K7Ag3O8 in P1 was studied in r2SCAN, where its electrons per atom (filled shells, K 3p) equals 6.0, its band centre from the valence band top (filled shells, K 3p) equals -12.59 eV, its electrons per atom (filled shells, Ag 4d) equals 9.1, its band centre from the valence band top (filled shells, Ag 4d) equals -4.35 eV, its electrons per atom (filled shells, O 2p) equals 5.1 and its band centre from the valence band top (filled shells, O 2p) equals -1.55 eV.
Within r2SCAN, Zr₆InBi in Amm2, no. 38 is found to have a mean interband ε2 from 800 to 2500 nm of 41.
MgAg₂Bi in P4/mmm, no. 123 was studied in r2SCAN, where its mean Bader charge (Mg) equals 1.57 e, its mean Bader charge (Ag) equals -0.67 e and its mean Bader charge (Bi) equals -0.22 e.
Within r2SCAN shifted to the HSE06 gap, Li₂SrCrN₃ in Pbca, no. 61 is found to have a refractive index at 589 nm (along a) of 2.65, a refractive index at 589 nm (along b) of 2.57 and a refractive index at 589 nm (along c) of 2.58.
Sr₂P₇I in P2₁3, no. 198 was studied in r2SCAN+rVV10 shifted to the HSE06 gap, where its onset of direct absorption at 10 per μm equals 3.04 eV, its direct absorption at 589 nm equals 0.00 per μm and its efficiency of an ideal solar cell 0.5 μm thick by direct absorption equals 6.5 %.
Within r2SCAN, SrPd₂AuGe in P4/nmm, no. 129 is found to have a unscreened plasma energy of free electrons of 4.10 eV, a least unscreened plasma energy over polarisations of 3.65 eV, a lowest plasmon of 9.56 eV, a plasmonic quality −ε1/ε2 at 633 nm of 0.28, a sunlight absorbed by an opaque piece of 42 % and a daylight through a 10 nm film of 29 %.
La4Al3O10 in I4/mmm was studied in r2SCAN, where its resistivity times mean free path along worst axis equals 824 ×10⁻¹⁶ Ω m².
Within r2SCAN, YAg₇Zn₅ in Imm2, no. 44 is found to have a volume of 16.9 Å³/atom.
Within r2SCAN, Hf₂Si in Pnma, no. 62 is found to have a plasma frequency of 3.19 eV, a rms Fermi velocity of 3.05 ×10⁵ m/s, a resistivity times mean free path of 15.6 ×10⁻¹⁶ Ω m², a lowest plasma frequency of 3.00 eV, a highest plasma frequency of 3.51 eV and a resistivity times mean free path along best axis of 12.9 ×10⁻¹⁶ Ω m².
Within r2SCAN+rVV10, C₄H₁₄CdCl₄N₂ in P2₁/c, no. 14 is found to have an electrons per atom (filled shells, N 2p) of 3.9, a band centre from the valence band top (filled shells, N 2p) of -7.20 eV, an electrons per atom (filled shells, H 1s) of 0.6, a band centre from the valence band top (filled shells, H 1s) of -5.26 eV, an electrons per atom (filled shells, Cd 4d) of 10 and a band centre from the valence band top (filled shells, Cd 4d) of -6.47 eV.
Mn₂AlC in R3m, no. 160 was studied in r2SCAN, where its reflectance (450 nm) equals 48 %, its reflectance (550 nm) equals 52 %, its reflectance (633 nm) equals 54 % and its reflectance (650 nm) equals 53 %.
K₂SbCl₃F₂ in P2₁2₁2₁, no. 19 was studied in r2SCAN, where its elastic constant (C44) equals 11.4 GPa, its elastic constant (C55) equals 10.0 GPa and its elastic constant (C66) equals 7.8 GPa.
Mg4PdAgAu2 in R-3m was studied in r2SCAN, where its wavelength (dip in reflectance) equals 580 nm and its reflectance (dip in reflectance) equals 71 %.
SrNbP in P4/nmm was studied in r2SCAN+rVV10, where its formation energy equals -0.94 eV/atom.
Sr₂PtAl₃ in P6₃/mmc, no. 194 was studied in r2SCAN, where its formation energy equals -0.61 eV/atom.
Within r2SCAN, La₂Cu₄SnGe₃ in P-4m2, no. 115 is found to have a resistivity times mean free path along worst axis of 26.0 ×10⁻¹⁶ Ω m².